formula, symmetry, case, theory, remark, result
Y6NiGe2, P-62m, -1% biaxial strain in the (10-10) plane, PET-OMAD-S (machine-learned potential), -, strain energy 1.383 meV atom⁻¹; ⟨σ∥⟩ (tension positive) -0.930 GPa
C₅FeO₅, #15, "(001) in-plane biaxial strain of +2%, no out-of-plane cell relaxation", GW (G₀W₀@r²SCAN), -, theoretical minimum direct band gap 6.477 eV
Ce₂GeBr₂, #164, -, HSE06+D3(BJ), doubtful, theoretical band gap 0.49 eV
ZrPd, #129, -, MS-PBEl, -, theoretical band gap 0.00 eV
Ca₃SiO, #74, uniaxial [100] strain of -2%, HSE06, -, first-shell Si bond distance (max.) 3.614 angstrom; average lateral strain 0.356 %
nickel(II) niobate, #113, -, PBEsol, -, formation energy -2.27 eV atom⁻¹
LiSr₂AgP₂, #187, -, SevenNet-0 (machine-learned potential), -, bulk modulus B0 50 GPa
Mo₃Co₃Cu, #160, under 4 GPa pressure, PBEsol, -, relative change in volume ΔV/V0 -1.684 %
In₂B₂As₃Sb, #42, under 2 GPa pressure, PBEsol+D3(BJ), -, N(E) within ~0.2 eV of EF 0.081 states/eV per atom
Cd5SSeTe3, R3m, R3m order with 29% unlike pairs, vdW-DF, doubtful: it includes the strain energy of another functional's geometry, energy difference ΔE with respect to the R3m arrangement having 14% dissimilar-atom pairs 0.836 meV atom⁻¹
SrTl2As2, R-3m, -, SevenNet-l3i5 (machine-learned potential), -, lowest optical phonon frequency at Γ (imaginary shown as negative) 33.27 cm^-1
pre-perovskite PbTiO3, I4/m, -, r2SCAN, -, electron effective mass 1.10 m0
Y2Ge3Si2, C2/m, -, PBEsol, -, formation energy -0.53 eV atom⁻¹
CdSnAsSb, #9, uniaxial [001] strain of +1%, r2SCAN, -, a 8.995 angstrom; cell parameter along the b axis 8.967 angstrom; lattice parameter c 7.717 angstrom; density 5.604 g cm⁻³; mean NN distance 2.697 angstrom; shortest As–neighbor distance in the first coordination shell 2.651 angstrom
LuSb2O4Cl, P4/mmm, -, PBEsol, -, mean atomic volume 14.9 Å³ per atom
NaScSe₂, #194, in the NaScS₂ lattice, HSE06, -, theoretical band gap 1.70 eV